Within r²SCAN, Ca3Mg2Ga (Cmmm) is found to have a density of states within about 0.4 eV of the Fermi energy of 0.621 states/eV per atom. ordered W0.6Mo0.4 (Fmmm) was studied in PBEsol, where its calculated band gap equals 0.00 eV. Mo2VSe6 (Cm) was studied in HSE06 (remark: doubtful: it includes the strain energy of another functional's geometry), where its ΔE_f equals -0.73 eV per atom. Ca3Cu3Ga6SnSi2 (C2) was studied in N12 (remark: doubtful: it includes the strain energy of another functional's geometry), where its mixing enthalpy with respect to Imm2 CaCuGa2Si and Imm2 CaCuGa2Sn equals 8.489 meV per atom. SrCa2Zn9 (R-3m) was studied in HSE06, where its density of states within about 0.4 eV of the Fermi energy equals 0.348 states/eV per atom. Within PBEsol+U, Fe2Si3Ge5As3P5 (P1) is found to have an effective mass of electrons of 0.54 mₑ. Within r²SCAN, an aluminum-for-carbon substitution (Al_C) (2-fold site) in CsC2N5 (C2/c) (1 in 8) is found to have a substitution energy of 2.33 eV. Within r²SCAN, RuIr2Cu2Al4 (I-4m2) is found to have a lattice parameter a of 4.049 angstrom, a unit-cell parameter c of 17.30 angstrom, a ρ of 8.439 g cm⁻³, a ⟨d_NN⟩ of 2.473 angstrom and a minimum atomic pair distance r_min of 2.454 angstrom. An indium-for-aluminum substitution (In_Al) in Nb2Cr3Al (R-3m) (1 in 4) was studied in r²SCAN, where its density of states within about 0.4 eV of the Fermi energy equals 0.613 states/eV per atom. Ni3In (0001) (P63/mmc) (10.4 Å film) was studied in optB88-vdW, where its work function equals 4.73 eV. Within HSE06, the (001) surface of KAs (P212121) (5.8 Å film) is found to have an E_surf of 0.19 J/m2. Within LDA, a neutral phosphorus-site vacancy (V_P) (site 3 of 7) in In3GaAl3P7 (Cm) (42-atom cell) (remark: doubtful) is found to have a cell spin magnetic moment of 0.055 μ_B and a highest spin magnetic moment among all atomic sites of 0.016 μ_B. Within HSE06, Sc4Ir2Si (0001) (R-3m) (14.6 Å film) (remark: doubtful: it includes the strain energy of another functional's geometry) is found to have an E_surf of 1.14 J/m2. The (010) surface of In2Ga3AsSb4 (Imm2) (8.8 Å film) was studied in PBEsol, where its ionization potential (IP) equals 4.49 eV. A neutral arsenic-site vacancy (V_As) (site 1 of 6) in InGaAl4As6 (Cm) (36-atom cell) was studied in LDA (remark: doubtful: the moment doesn't fit the electron count, so bands are partly filled on this k-mesh), where its cell spin magnetic moment equals 0.774 μ_B and its highest spin magnetic moment among all atomic sites equals 0.122 μ_B. Within r2SCAN0, the neutral fluorine self-interstitial (F_i) in K2IrF6 (P-3m1) (27-atom cell) is found to have a calculated E_LUMO − E_HOMO of 3.434 eV, a cell spin magnetic moment of 2 μ_B and a highest spin magnetic moment among all atomic sites of 0.638 μ_B. Within vdW-DF-cx, Ca2HfIr3 (P63/mmc) is found to have a density of states within about 0.4 eV of the Fermi energy of 0.631 states/eV per atom. Within PBEsol, an arsenic-for-sulfur substitution (As_S) in Zn3SSe2 (Cc) (1 in 6) is found to have a substitution energy of 2.42 eV. Mg2YAu (001) (Cmcm) (12.0 Å film) was studied in HSE06, where its calculated band gap equals 0.00 eV. A neutral Zr vacancy in ZrVO4 (P2/c) (24-atom cell, from the pure elements) was studied in r2SCAN+rVV10 (remark: doubtful: it includes the strain energy of another functional's geometry), where its formation energy equals 9.19 eV. Within PBEsol, a neutral yttrium-site vacancy (V_Y) (site 3 of 3) in Y5S7 (C2/m) (36-atom cell) is found to have a density of states within about 0.4 eV of the Fermi energy of 0.018 states/eV per atom. A sodium-for-zirconium substitution (Na_Zr) in ZrGeO4 (C2/c) (1 in 4) was studied in MS2, where its calculated largest eigenvalue gap in the neighborhood of the Fermi level equals 2.686 eV and its calculated E_LUMO − E_HOMO equals 0.000 eV. RaS2 (010) (C2/c) (4.8 Å film) was studied in HSE12s, where its EA equals 2.76 eV. SrCaGe (P4/nmm) was studied in GW (G0W0 from r2SCAN), where its calculated band gap equals 0.98 eV.